First-principles data

GGA-PBEsol gives CsGeTaS5 [P-1] (at 1 GPa) (remark: doubtful) a conduction-band effective mass of 0.37 m_0.

HSE06+D3 predicts that tetraiodomethane [I-42m] (+0.8% strain applied along the [110] axis) has an average volume per atom of 40.9 Å^3/atom.

PBEsol+DMFT gives thallium iron fluoride (TlFeF6) [R-3] a highest long-lived on-site d-electron moment in the paramagnetic (PM) phase of 4.794 μB and a maximum short-time (τ = 0) d-shell moment of 4.813 μB.

GGA-PBEsol gives magnesium nickel oxide (Mg7NiO8) [P4/mmm] a net magnetization of 0.11 μB per atom.

BEEF-vdW gives Co8Rh3 [C2/m] a net magnetization of 1.45 μB per atom.

GGA-PBEsol predicts that MnCoNi2 [Pmmm] has an average volume per atom of 10.7 Å^3/atom.

DFT-LDA gives Ru3OsTe4Se4 [C2/m] a computed E_gap of 0.00 eV.

r²SCAN gives zirconium aluminum nitride (Zr4AlN5) [R-3m] (constrained to the Zr4CrN5 lattice) a DOS near E_F (about ±0.2 eV) of 0.215 states/eV per atom.

MACE-MPA-0 (machine-learned potential) predicts that scandium monotelluride [P6_3/mmc] (+1.5% (10-10) biaxial strain) has an E_strain of 3.367 meV per atom and an average in-plane stress (tensile positive) of 1.394 GPa.

r²SCAN-L gives Bi5As4Se [Immm] (remark: doubtful: it includes the strain energy of another functional's geometry) an E_form of -0.03 eV per atom.

GGA-PBEsol predicts that lutetium trichloride [P6_3/m] has an average volume per atom of 23.7 Å^3/atom.

optPBE-vdW gives Ni2Co7 intermetallic [Immm] a net magnetization of 1.39 μB per atom.